With rev-vdW-DF2, we obtain for Ga in place of one Si atom 4.5 Å below the Si-terminated IrSi(011) surface (axes b < a < c) a height h of Ga above the top atoms of the bare surface of -4.48 Å, an off-center displacement of Ga of 0.16 Å, a Ga–Ir nearest-neighbour distance of 2.51 Å, a Ga–Si nearest-neighbour distance of 2.77 Å, a net Bader charge of Ga of 0.64 e and a largest shift in a host atom's position of 0.27 Å.

Calculations on Ga in place of one Ru atom 3.9 Å below the stepped Ru(10-15) surface with rev-vdW-DF2 yield a height h of Ga above the top atoms of the bare surface of -3.86 Å, an off-center displacement of Ga of 0.02 Å, a Ga–Ru nearest-neighbour distance of 2.66 Å, a net Bader charge of Ga of 0.42 e and a largest shift in a host atom's position of 0.06 Å.

Calculations on Ga in place of one Al atom 2.7 Å below the Al-terminated γ-TiAl(110) surface (indices of the four-atom cell) with rev-vdW-DF2 yield a height h of Ga above the top atoms of the bare surface of -2.75 Å, an off-center displacement of Ga of 0.01 Å, a Ga–Al nearest-neighbour distance of 2.74 Å, a Ga–Ti nearest-neighbour distance of 2.83 Å, a net Bader charge of Ga of -1.21 e and a largest shift in a host atom's position of 0.01 Å.

With rev-vdW-DF2, we obtain for gallium incorporated at one Si lattice site 1.9 Å beneath the NbSi₂(101̄2) surface (Si-terminated) a height h of Ga above the top atoms of the bare surface of -1.94 Å, an off-center displacement of Ga of 0.06 Å, a Ga–Si nearest-neighbour distance of 2.53 Å, a Ga–Nb nearest-neighbour distance of 2.62 Å, a net Bader charge of Ga of -0.20 e and a largest shift in a host atom's position of 0.07 Å.

With rev-vdW-DF2, we obtain for the Ga_Ni substitutional defect 4.4 Å beneath the Ni-terminated (100) surface of δ-Ni₂Si (lattice constants ordered b < a < c) a height h of Ga above the top atoms of the bare surface of -4.31 Å, an off-center displacement of Ga of 0.26 Å, a Ga–Ni nearest-neighbour distance of 2.43 Å, a Ga–Si nearest-neighbour distance of 2.55 Å, a net Bader charge of Ga of 0.40 e and a largest shift in a host atom's position of 0.28 Å.

Calculations on a ferromagnetic Co(0001) slab with one Ga-for-Co substitution 1.9 Å below the surface with rev-vdW-DF2 yield a height h of Ga above the top atoms of the bare surface of -1.96 Å, an off-center displacement of Ga of 0.02 Å, a Ga–Co nearest-neighbour distance of 2.49 Å, a net Bader charge of Ga of 0.27 e, a change in the slab's magnetic moment of -3.1 μB and a largest shift in a host atom's position of 0.07 Å.

Calculations on Ga-doped Ta(110) (one substitutional dopant, site 4.6 Å below the surface) with rev-vdW-DF2 yield a height h of Ga above the top atoms of the bare surface of -4.57 Å, an off-center displacement of Ga of 0.00 Å, a Ga–Ta nearest-neighbour distance of 2.86 Å, a net Bader charge of Ga of -0.63 e and a largest shift in a host atom's position of 0.04 Å.

With rev-vdW-DF2, we obtain for the Ga_Rh substitutional defect 0.8 Å beneath the Si-terminated MnP-type RhSi(011) surface (lattice constants ordered b < a < c) a height h of Ga above the top atoms of the bare surface of -0.59 Å, an off-center displacement of Ga of 0.31 Å, a Ga–Si nearest-neighbour distance of 2.49 Å, a Ga–Rh nearest-neighbour distance of 2.71 Å, a net Bader charge of Ga of 0.32 e and a largest shift in a host atom's position of 0.37 Å.

With rev-vdW-DF2, we obtain for Ga in place of one Ru atom 2.1 Å below the Al/Ru-terminated RuAl(110) surface a height h of Ga above the top atoms of the bare surface of -1.96 Å, an off-center displacement of Ga of 0.15 Å, a Ga–Ru nearest-neighbour distance of 2.64 Å, a Ga–Al nearest-neighbour distance of 2.68 Å, a net Bader charge of Ga of -0.19 e and a largest shift in a host atom's position of 0.34 Å.

Calculations on the TaSi₂(101̄2) slab with one Ga atom substituted at the Ta site 4.2 Å below its Si-terminated surface with rev-vdW-DF2 yield a height h of Ga above the top atoms of the bare surface of -3.92 Å, an off-center displacement of Ga of 0.52 Å, a Ga–Si nearest-neighbour distance of 2.55 Å, a Ga–Ta nearest-neighbour distance of 2.81 Å, a net Bader charge of Ga of 0.20 e and a largest shift in a host atom's position of 0.30 Å.

With rev-vdW-DF2, we obtain for the Ga_Si defect in the topmost plane of the Si-terminated (011) surface of PtSi (lattice constants ordered b < a < c) a height h of Ga above the top atoms of the bare surface of 0.13 Å, an off-center displacement of Ga of 0.13 Å, a Ga–Pt nearest-neighbour distance of 2.56 Å, a Ga–Si nearest-neighbour distance of 2.83 Å, a net Bader charge of Ga of 0.52 e and a largest shift in a host atom's position of 0.05 Å.

Calculations on Ga in place of one Cu atom 1.0 Å below the Al-terminated θ-CuAl2(001) surface with rev-vdW-DF2 yield a height h of Ga above the top atoms of the bare surface of -0.49 Å, an off-center displacement of Ga of 0.48 Å, a Ga–Al nearest-neighbour distance of 2.58 Å, a Ga–Cu nearest-neighbour distance of 2.79 Å, a net Bader charge of Ga of -1.31 e and a largest shift in a host atom's position of 0.27 Å.

Calculations on gallium incorporated at one Al lattice site 4.0 Å beneath the Al₃Ti(110) surface (Al-terminated) with rev-vdW-DF2 yield a height h of Ga above the top atoms of the bare surface of -3.96 Å, an off-center displacement of Ga of 0.01 Å, a Ga–Ti nearest-neighbour distance of 2.67 Å, a Ga–Al nearest-neighbour distance of 2.87 Å, a net Bader charge of Ga of -0.84 e and a largest shift in a host atom's position of 0.03 Å.

Calculations on Ga-doped Ir(111) (one substitutional dopant, site 4.4 Å below the surface) with rev-vdW-DF2 yield a height h of Ga above the top atoms of the bare surface of -4.41 Å, an off-center displacement of Ga of 0.01 Å, a Ga–Ir nearest-neighbour distance of 2.73 Å, a net Bader charge of Ga of 0.81 e and a largest shift in a host atom's position of 0.03 Å.

Calculations on Ga in place of one Mo atom 4.6 Å below the Si-terminated hexagonal MoSi2(10-11) surface with rev-vdW-DF2 yield a height h of Ga above the top atoms of the bare surface of -4.49 Å, an off-center displacement of Ga of 0.07 Å, a Ga–Si nearest-neighbour distance of 2.60 Å, a Ga–Mo nearest-neighbour distance of 3.15 Å, a net Bader charge of Ga of 0.27 e and a largest shift in a host atom's position of 0.19 Å.

With rev-vdW-DF2, we obtain for gallium incorporated at one Al lattice site 5.3 Å beneath the Al₃Ta(110) surface (Al-terminated) a height h of Ga above the top atoms of the bare surface of -5.35 Å, an off-center displacement of Ga of 0.01 Å, a Ga–Al nearest-neighbour distance of 2.70 Å, a Ga–Ta nearest-neighbour distance of 2.86 Å, a net Bader charge of Ga of -0.80 e and a largest shift in a host atom's position of 0.02 Å.